{"compound": "Sr2Pd2Ga", "space_group": "Fdd2", "system": "(100) surface, 5.1 Å film", "method": "DFT (PBEsol)", "work function [eV]": 2.86}
{"compound": "ordered Ta0.5Nb0.5W", "space_group": "Fm-3m, #225", "method": "MS1", "density of states within about 0.2 eV of the Fermi level [states/eV per atom]": 0.677, "mean Fermi velocity [10⁵ m/s]": 7.254}
{"compound": "(010)-oriented Ca2 O4 V1 surface", "space_group": "Pbam, #55", "system": "13.7 Å thick film", "method": "DFT (r2SCAN)", "largest spin moment on one atom [μB]": 0.854}
{"compound": "Au1 In3 Ni2 Y3", "space_group": "P31m, #157", "system": "point defect La_Y, 1 of 9 replaced", "method": "SevenNet-l3i5 (machine-learned potential)", "substitution energy [eV]": 0.09}
{"compound": "Ba6CaMg", "space_group": "I4/mmm", "system": "(100) surface, 6.4 Å film", "method": "hybrid DFT (HSE06)", "work function [eV]": 2.33}
{"compound": "(010)-oriented Mo2 Ru1 V3 surface", "space_group": "Cmmm, #65", "system": "19.2 Å thick film", "method": "DFT (PBEsol)", "work function [eV]": 4.63}
{"compound": "Ag1 Mg2 Sr1", "system": "(001) slab, thickness: approx. 13 Å", "method": "DFT (r2SCAN)", "work function [eV]": 3.30}
{"compound": "(010)-oriented ordered Cs0.2K0.8H surface", "space_group": "C2/m, #12", "system": "8.1 Å thick film", "method": "r2SCAN+SOC", "ionization energy [eV]": 3.46}
{"compound": "Hf4AlC2Se", "space_group": "P-6m2", "system": "(11-20) surface, 6.6 Å film", "method": "DFT-LDA", "work function [eV]": 3.39}
{"compound": "(110)-oriented Pt1 Rh1 surface", "space_group": "I41/amd, #141", "system": "8.2 Å thick film", "method": "DFT (PBEsol)", "density of states within about 0.2 eV of the Fermi level [states/eV per atom]": 1.969}
{"compound": "(101)-oriented Ag1 Ga2 Pt2 surface", "space_group": "P4/mbm, #127", "system": "10.5 Å thick film", "method": "hybrid DFT (HSE06)", "remark": "doubtful: it includes the strain energy of another functional's geometry", "surface energy [J/m2]": 1.37}
{"compound": "(11-20)-oriented N2 Sc2 Zr1 surface", "space_group": "R-3m, #166", "system": "9.6 Å thick film", "method": "HSEsol", "calculated band gap [eV]": 0.00}
{"compound": "ordered In0.375Ga0.625As0.875Sb0.125", "space_group": "P1, #1", "system": "point defect Pb_Ga (site 2 of 5), 1 of 10 replaced", "method": "hybrid DFT (HSE06)", "calculated gap between filled and empty levels [eV]": 0.000}
{"compound": "Hf1 Pt3 S3 Se5", "space_group": "Cm, #8", "method": "rVV10", "remark": "doubtful: it relaxed to a cell whose proportions differ from the given one's by over 8%", "density of states within about 0.4 eV of the Fermi level [states/eV per atom]": 0.164}
{"compound": "Sr2CaSe3", "space_group": "Cmcm", "method": "DFT-LDA", "remark": "doubtful: it includes the strain energy of another functional's geometry", "formation energy [eV/atom]": -1.97}
{"compound": "Cl4 Cu1 Li3", "space_group": "R3m, #160", "method": "r2SCAN+D3(BJ)", "mean electron effective mass [m_e]": 0.46}
{"compound": "C2 Si1 Ti1", "space_group": "Pmc21, #26", "system": "point defect Sc_Ti, 1 of 8 replaced", "method": "r2SCAN+rVV10", "calculated gap between filled and empty levels [eV]": 0.000}
{"compound": "ordered Hf0.75Ti0.25Se2", "system": "neutral point defect V_Hf (site 2 of 2) in a sheet, 36 atoms/cell", "method": "WC", "work function [eV]": 6.04}
{"compound": "Hf5 Sn4", "space_group": "P63/mcm, #193", "system": "neutral point defect Sn_Hf (14-fold site), 36 atoms/cell", "method": "r2SCAN+SOC", "density of states within about 0.4 eV of the Fermi level [states/eV per atom]": 0.479}
{"compound": "Se1 Te1 U1", "space_group": "Pnma, #62", "method": "hybrid DFT (HSE06)", "density of states within about 0.4 eV of the Fermi level [states/eV per atom]": 0.116, "spin polarisation near the Fermi level [%]": 51.19, "largest spin moment on one atom [μB]": 1.971}
{"compound": "Pb1 S2 Sn1", "space_group": "C2/m, #12", "system": "neutral point defect Pb_S (site 4 of 4), supercell size: 48 atoms, reference: pure elements", "method": "hybrid DFT (HSE06)", "remark": "doubtful: it includes the strain energy of another functional's geometry", "formation energy [eV]": 2.49}
{"compound": "Ge1 Si6", "space_group": "R-3m, #166", "system": "point defect Al_Ge, 1 of 8 replaced", "method": "DFT (r2SCAN)", "lattice constant a [Å]": 3.871, "lattice constant c [Å]": 66.52, "mean distance from the doped site to its 4 nearest neighbours [Å]": 2.428, "change in volume per atom [%]": 0.308}
{"compound": "(11-20)-oriented As5 B1 Ga2 In2 surface", "space_group": "R3m, #160", "system": "8.0 Å thick film", "method": "hybrid DFT (HSE06)", "calculated band gap [eV]": 1.33}
{"compound": "(110)-oriented Ir5 Mg1 W4 surface", "space_group": "P4/mmm, #123", "system": "7.9 Å thick film", "method": "DFT (r2SCAN)", "surface energy [J/m2]": 3.28}